First-principles data

At the r2SCAN meta-GGA level, the recoil ejection of AlH from the surface of initially clean Al(111) with 14.5 H atoms added per nm² (AlH with 3 Al-H bonds to the surface given a translational kick straight out along the normal, its Al starting 1.58 Å under the highest atom, in a 0.83 nm² cell at 0 K) (remark: this method missed its lab check on differences between elements' cohesive energies) shows an unrelaxed binding energy of AlH (cost of removal as a neutral unit, all atoms fixed) of 4.91 eV.
According to r2SCAN+rVV10 on r2SCAN geometries, the recoil ejection of SiH from the surface of surface formed when 1.7 H atoms per nm² are added to clean Si(100) with p(2×2) dimer buckling (COM kick to SiH along the outward normal, 3 Si-Si bonds to slab, group's Si at depth 1.38 Å from topmost atom, A_cell = 1.18 nm², T = 0 K) (remark: the same calculation in r2SCAN missed its lab check on differences between elements' cohesive energies) has an unrelaxed binding energy of SiH (cost of removal as a neutral unit, all atoms fixed) of 7.04 eV.
According to PBEsol on r2SCAN geometries, the recoil ejection of Cl from the surface of initially bare amorphous HfO2, then modified (O replaced by 2 Cl: 0.8 per nm²) (kick along the outward normal to the Cl atom, which has 2 Cl-Hf bonds to the surface and lies 0.44 Å below the highest atom, 1.19 nm² cell at 0 K) (remark: not checked against measurements; a learned potential made the glass) has a neutral Cl removal energy at frozen geometry of 5.90 eV.
According to r2SCAN meta-GGA, the recoil ejection of F from the surface of initially bare cubic TaN(100), then modified (added F: 5.2 per nm²) (kick along the outward normal to the F atom, which has 1 F-Ta bond to the surface and is outermost, 0.77 nm² cell at 0 K) (remark: not checked against measurements; r2SCAN probably overstates the slab's magnetism) has a neutral F removal energy at frozen geometry of 6.01 eV.
According to PBEsol on r2SCAN geometries, the recoil ejection of Zn from the surface of rearranged form of fluorinated wurtzite ZnO(10-10), with F (kick along the outward normal to Zn, 4 Zn-F and 1 Zn-O bonds to the surface, 1.34 Å below the highest atom, 1.34 nm² cell at 0 K) (remark: not checked against measurements) has a neutral Zn removal energy at frozen geometry of 8.31 eV.
According to PBEsol on r2SCAN geometries, the recoil ejection of ZnCl from the surface of rearranged form of amorphous InGaZnO4 with OH, then modified (added HCl: 3.4 per nm²) (kick along the outward normal to the group ZnCl as a whole, which has 2 Zn-O bonds to the surface and whose Zn lies 1.08 Å below the highest atom, 1.16 nm² cell at 0 K) (remark: not checked against measurements; a learned potential made the glass) has an unrelaxed binding energy of ZnCl (cost of removal as a neutral unit, all atoms fixed) of 5.96 eV.
According to r2SCAN+rVV10 on r2SCAN geometries, the recoil ejection of MoN from the surface of initially clean Mo(100) with 15.2 N atoms added per nm² (outward-normal kick to the whole MoN group incl. shared ligands, 8 Mo-Mo, 3 Mo-N and 2 N-Mo bonds to the surface, Mo 1.07 Å below the highest atom, 0.79 nm² cell, 0 K) (remark: the same calculation in r2SCAN missed its lab check on differences between elements' cohesive energies) has an unrelaxed binding energy of MoN (cost of removal as a neutral unit, all atoms fixed) of 10.68 eV.
According to PBEsol on r2SCAN geometries, the recoil ejection of TiCl2 from the surface of bare TiN(100) modified by 3:1 Cl-for-N replacement (2.8/nm²) (whole TiCl2 group kicked away from the surface along its normal, ligands shared with neighbours included, 3 Ti-N and 5 Cl-Ti surface bonds, Ti 2.69 Å below the topmost atom, 0.71 nm² slab cell at 0 K) (remark: not checked against measurements) has an unrelaxed binding energy of TiCl2 (cost of removal as a neutral unit, all atoms fixed) of 10.18 eV.
At the PBEsol on r2SCAN geometries level, the recoil ejection of Cl from the surface of rearranged form of amorphous Al2O3 with OH, then modified (added HCl: 3.6 per nm²) (kick along the outward normal to the Cl atom, which has no covalent bonds to the surface and is outermost, 1.11 nm² cell at 0 K) (remark: not checked against measurements; it's an ion on the surface but leaves neutral, so this includes moving an electron; a learned potential made the glass) shows a neutral Cl removal energy at frozen geometry of 5.58 eV.
According to r2SCAN meta-GGA, the recoil ejection of SiF from the surface of α-cristobalite SiO2(101) with 4.9 F per nm² (kick 25° from the outward normal at a random open azimuth to the group SiF as a whole, which has 3 Si-O bonds to the surface and whose Si lies 1.45 Å below the highest atom, 1.63 nm² cell at 0 K) (remark: not checked against measurements) has an unrelaxed binding energy of SiF (cost of removal as a neutral unit, all atoms fixed) of 16.16 eV.
According to RPBE on r2SCAN geometries, the recoil ejection of SF2 from the surface of F-dosed single-layer MoS2, 1.4 F per nm² (SF2 with 3 S-Mo bonds to the surface given a translational kick straight out along the normal, its S starting 1.35 Å under the highest atom, in a 1.40 nm² cell at 0 K) (remark: not checked against measurements) has an unrelaxed binding energy of SF2 (cost of removal as a neutral unit, all atoms fixed) of 1.71 eV.